Computed values

formula & symmetry & method & result \\
\hline
rhombohedral Sc3Tl2NaF12 & R-3m & r2SCAN & average QTAIM atomic volume of Na 9.6 Å^3; average QTAIM atomic volume of Tl 37.0 Å^3; average QTAIM atomic volume of Sc 8.0 Å^3; average QTAIM atomic volume of F 17.0 Å^3 \\
rhombohedral CuNi2Co & R-3m & r2SCAN & average QTAIM atomic volume of Co 10.4 Å^3; average QTAIM atomic volume of Ni 10.9 Å^3; average QTAIM atomic volume of Cu 10.9 Å^3 \\
monoclinic Pt5Pd5Mn2 & C2/m & r2SCAN & average QTAIM atomic volume of Mn 9.9 Å^3; average QTAIM atomic volume of Pd 14.7 Å^3; average QTAIM atomic volume of Pt 17.2 Å^3 \\
monoclinic Au2Ag5Pd5 & C2/m & r2SCAN & average QTAIM atomic volume of Pd 16.2 Å^3; average QTAIM atomic volume of Ag 15.4 Å^3; average QTAIM atomic volume of Au 18.4 Å^3 \\
rhombohedral BiYTe3 & R3m & r2SCAN+rVV10 & average QTAIM atomic volume of Y 16.6 Å^3; average QTAIM atomic volume of Bi 27.5 Å^3; average QTAIM atomic volume of Te 42.8 Å^3 \\
tetragonal Ga9In2Mg & P4/mmm & r2SCAN & average QTAIM atomic volume of Mg 6.1 Å^3; average QTAIM atomic volume of In 23.5 Å^3; average QTAIM atomic volume of Ga 20.5 Å^3 \\
monoclinic C10H8N6 & P2_1 & r2SCAN+rVV10 & average QTAIM atomic volume of C 9.7 Å^3; average QTAIM atomic volume of H 5.4 Å^3; average QTAIM atomic volume of N 13.4 Å^3 \\
tetragonal Pd2Fe & I4/mmm & r2SCAN & average QTAIM atomic volume of Fe 10.3 Å^3; average QTAIM atomic volume of Pd 16.4 Å^3 \\
tetragonal ZnPdY6 & I4/mmm & r2SCAN & average QTAIM atomic volume of Y 26.9 Å^3; average QTAIM atomic volume of Pd 33.4 Å^3; average QTAIM atomic volume of Zn 29.5 Å^3 \\
triclinic Mn2NbV3P6O24 & P1 & r2SCAN+U & average QTAIM atomic volume of Mn 11.8 Å^3; average QTAIM atomic volume of Nb 8.9 Å^3; average QTAIM atomic volume of V 7.9 Å^3; average QTAIM atomic volume of P 2.8 Å^3; average QTAIM atomic volume of O 15.5 Å^3 \\
monoclinic Tl4FrF5 & C2/m & r2SCAN & average QTAIM atomic volume of Fr 37.4 Å^3; average QTAIM atomic volume of Tl 29.0 Å^3; average QTAIM atomic volume of F 15.7 Å^3 \\
C6H4N2O2S & P21/c & r2SCAN+rVV10 & average QTAIM atomic volume of C 9.4 Å^3; average QTAIM atomic volume of H 5.5 Å^3; average QTAIM atomic volume of O 14.6 Å^3; average QTAIM atomic volume of N 13.9 Å^3; average QTAIM atomic volume of S 32.3 Å^3 \\
α-CrF4 & P42/mnm & r2SCAN+U+rVV10 & average QTAIM atomic volume of Cr 6.5 Å^3; average QTAIM atomic volume of F 13.2 Å^3 \\
Ba3SrBiO6 & R-3 & r2SCAN & average QTAIM atomic volume of Ba 24.8 Å^3; average QTAIM atomic volume of Sr 17.4 Å^3; average QTAIM atomic volume of Bi 14.6 Å^3; average QTAIM atomic volume of O 16.2 Å^3 \\
K2InVI6 & R3 & r2SCAN+U+rVV10 & average QTAIM atomic volume of K 24.2 Å^3; average QTAIM atomic volume of In 22.4 Å^3; average QTAIM atomic volume of V 13.8 Å^3; average QTAIM atomic volume of I 50.5 Å^3 \\
monoclinic SnCsSbSe3 & P2_1/m & r2SCAN+rVV10 & average QTAIM atomic volume of Cs 38.6 Å^3; average QTAIM atomic volume of Sn 25.0 Å^3; average QTAIM atomic volume of Sb 22.0 Å^3; average QTAIM atomic volume of Se 36.8 Å^3 \\
SrCd2Sb2 & P-3m1 & r2SCAN+rVV10 & average QTAIM atomic volume of Sr 20.7 Å^3; average QTAIM atomic volume of Cd 24.3 Å^3; average QTAIM atomic volume of Sb 40.9 Å^3 \\
hexagonal Al3PdSc3Ge2 & P-62m & r2SCAN & average QTAIM atomic volume of Sc 11.7 Å^3; average QTAIM atomic volume of Pd 31.7 Å^3; average QTAIM atomic volume of Al 10.4 Å^3; average QTAIM atomic volume of Ge 29.6 Å^3 \\
rhombohedral Al12CrMg16 & R3m & r2SCAN & average QTAIM atomic volume of Mg 8.0 Å^3; average QTAIM atomic volume of Cr 21.8 Å^3; average QTAIM atomic volume of Al 34.5 Å^3 \\
Ho2S3 & Pnma & r2SCAN & average QTAIM atomic volume of Ho 14.9 Å^3; average QTAIM atomic volume of S 25.3 Å^3 \\
tetragonal Pd9RhMn2 & P4/mmm & r2SCAN & average QTAIM atomic volume of Mn 10.8 Å^3; average QTAIM atomic volume of Rh 14.9 Å^3; average QTAIM atomic volume of Pd 15.7 Å^3 \\
tetragonal Al4Nb2Hf & I4/mmm & r2SCAN & average QTAIM atomic volume of Hf 17.1 Å^3; average QTAIM atomic volume of Nb 18.2 Å^3; average QTAIM atomic volume of Al 17.1 Å^3 \\
monoclinic Mo3W6Nb2 & C2/m & r2SCAN & average QTAIM atomic volume of Nb 14.6 Å^3; average QTAIM atomic volume of W 16.9 Å^3; average QTAIM atomic volume of Mo 15.7 Å^3 \\
tetragonal Pt4Pd8La & I4/mmm & r2SCAN & average QTAIM atomic volume of La 19.9 Å^3; average QTAIM atomic volume of Pd 16.2 Å^3; average QTAIM atomic volume of Pt 17.1 Å^3 \\
Ho2Te5O13 & P-1 & r2SCAN+rVV10 & average QTAIM atomic volume of Ho 12.7 Å^3; average QTAIM atomic volume of Te 17.6 Å^3; average QTAIM atomic volume of O 14.2 Å^3 \\
hexagonal NiSc6Te2 & P-62m & r2SCAN & average QTAIM atomic volume of Sc 14.6 Å^3; average QTAIM atomic volume of Ni 33.6 Å^3; average QTAIM atomic volume of Te 36.9 Å^3 \\
tetragonal ZnIr2Mo & P4/mmm & r2SCAN & average QTAIM atomic volume of Mo 12.1 Å^3; average QTAIM atomic volume of Ir 17.3 Å^3; average QTAIM atomic volume of Zn 10.2 Å^3 \\
orthorhombic Ni3YLa & Cmcm & r2SCAN & average QTAIM atomic volume of La 21.6 Å^3; average QTAIM atomic volume of Y 17.0 Å^3; average QTAIM atomic volume of Ni 19.5 Å^3 \\
orthorhombic MgLa2N & Imma & r2SCAN+rVV10 & average QTAIM atomic volume of La 27.9 Å^3; average QTAIM atomic volume of Mg 37.4 Å^3; average QTAIM atomic volume of N 17.2 Å^3 \\
triclinic Au2Nb2Ta3 & P-1 & r2SCAN & average QTAIM atomic volume of Ta 16.8 Å^3; average QTAIM atomic volume of Nb 16.0 Å^3; average QTAIM atomic volume of Au 20.5 Å^3 \\
triclinic CdP4O11 & P-1 & r2SCAN & average QTAIM atomic volume of Cd 14.4 Å^3; average QTAIM atomic volume of P 2.9 Å^3; average QTAIM atomic volume of O 16.9 Å^3 \\
orthorhombic IrRu5Tc2 & Amm2 & r2SCAN & average QTAIM atomic volume of Tc 12.9 Å^3; average QTAIM atomic volume of Ru 13.6 Å^3; average QTAIM atomic volume of Ir 15.7 Å^3 \\